DFT results

Task: estimate the HSE result for Pd3Cu3Au2 (space group Cmmm) (remark: doubtful: it includes the strain energy of another functional's geometry).
Answer: energy of mixing from Pd3Cu5 and Pd3Au5 in the Cmmm structure -21.04 meV/atom